Computed values

rSCAN predicts that hafnium rhenium boride (HfReB2) [Amm2] (remark: doubtful: it includes the strain energy of another functional's geometry) has an E_f of -0.61 eV atom⁻¹.
LDA predicts that sodium lithium tantalum oxide (NaLi2TaO4) [C2/m] (remark: doubtful: the cell and its end members may not have kept one structure) has an excess enthalpy over a mechanical mixture of C2/m Li3TaO4 and C2/m Na3TaO4 of 30.86 meV atom⁻¹.
r²SCAN predicts that CsCdP [P63/mmc] has a me* of 0.08 m₀.
SevenNet-0 (machine-learned potential) predicts that Pd5Ni [P4/mmm] has a B0 of 168 GPa.
SevenNet-l3i5 (machine-learned potential) gives intermetallic Mn2Co4In5Ga [I4/mmm] a G_VRH of 23.63 GPa, an E_VRH of 66.05 GPa, a maximum phonon frequency at Γ (simulation cell) of 210.8 cm⁻¹, an excess enthalpy over a mechanical mixture of P4/mmm MnCo2Ga3 and P4/mmm MnCo2In3 of 17.14 meV atom⁻¹, a VRH Poisson's ratio of 0.397 and an aggregate compressional wave velocity VP of 3.983 km s⁻¹.
CHGNet 0.3.0 (machine-learned potential) predicts that cadmium zinc selenide (Cd2ZnSe3) [P3m1] has a mean atomic volume of 27.8 Å³/atom.
r²SCAN predicts that GaBNP [P3m1] (under 8 GPa pressure) has a theoretical bandgap of 0.91 eV.
PET-MAD-S 1.6 (machine-learned potential) gives chalcopyrite CuInS2 [I-42d] ((100) plane strained biaxially by -2%) an E(ε) − E(0) of 3.054 meV atom⁻¹ and a direction-averaged in-plane stress σip (positive for tension) of -1.221 GPa.
GGA-PBEsol predicts that HfSiC2 [P63mc] has a me* of 0.31 m₀.
MACE-MPA-0 (machine-learned potential) predicts that ordered Mg0.5Hg0.5S [Pmc21] has a mean atomic volume of 25.1 Å³/atom.
N12 predicts that LaPt4Zn [F-43m] has a theoretical bandgap of 0.00 eV.
HISS gives intermetallic BaCa2LaNi [P4/mmm] a theoretical bandgap of 0.00 eV.